Simulation summary

Task: estimate the GGA-PBE result for Ni₂Pt (#139).
Answer: lowest optical phonon at the zone centre (negative if imaginary) 132.8 cm⁻¹

Q: What does PET-MAD-S 1.6+D3(BJ) (machine-learned potential) give for Ga₃InSSe₃ (#156) (uniaxial [11̄00] strain of +1.5%)?
A: The lowest optical phonon at the zone centre (negative if imaginary) is 20.25 cm⁻¹.

Task: estimate the PET-OMAD-S (machine-learned potential) result for ordered Cs₀.₅Na₀.₅Cl (#166).
Answer: lowest optical phonon at the zone centre (negative if imaginary) 74.53 cm⁻¹

Task: estimate the r²SCAN result for cinnabar-type HgTe ((0001) in-plane biaxial strain of +1%).
Answer: lowest optical phonon at the zone centre (negative if imaginary) 21.87 cm⁻¹

Q: What does GGA-PBEsol give for Hf3N4 (Fd-3m)?
A: The lowest optical phonon at the zone centre (negative if imaginary) is 66.94 cm⁻¹ and the birefringence (extraordinary less ordinary index) is 0.000.

Task: estimate the GGA-PBEsol result for rutile O₂Ti (#136) (+4.5% [100]/[001] shear strain) (remark: doubtful).
Answer: lowest optical phonon at the zone centre (negative if imaginary) -54.72 cm⁻¹

Task: estimate the PET-OMat-S (machine-learned potential) result for hcp Ag (P63/mmc).
Answer: lowest optical phonon at the zone centre (negative if imaginary) 66.90 cm⁻¹

Task: estimate the PET-OMat-S (machine-learned potential) result for In8N5P3 (P3m1).
Answer: lowest optical phonon at the zone centre (negative if imaginary) 28.13 cm⁻¹

Task: estimate the AM05 result for α-Li₃N ((0001) in-plane biaxial strain of -0.5%).
Answer: lowest optical phonon at the zone centre (negative if imaginary) -93.13 cm⁻¹

Task: estimate the PET-OMat-S (machine-learned potential) result for KGe2Br5 (I4/mcm).
Answer: lowest optical phonon at the zone centre (negative if imaginary) -88.34 cm⁻¹

Task: estimate the GGA-PBEsol result for beta-quartz O₂Si.
Answer: lowest optical phonon at the zone centre (negative if imaginary) -64.29 cm⁻¹, mean electronic relative permittivity 2.382, long-wavelength refractive index (mean over directions) 1.543 and birefringence (extraordinary less ordinary index) 0.006
In experiments on it, the refractive index is 1.54 (high (β) quartz, at 589 nm, mean over directions, high-temperature form) and the size of the birefringence is 0.0066 (β-quartz, at 589 nm). In experiments on O2Si (amorphous), the electronic permittivity is 2.13 (293 K, square of refractive index).

Q: What does MACE-MPA-0 (machine-learned potential) give for ordered Sn₀.₂₅Si₀.₇₅Se₂ (#47)?
A: The lowest optical phonon at the zone centre (negative if imaginary) is -213.0 cm⁻¹.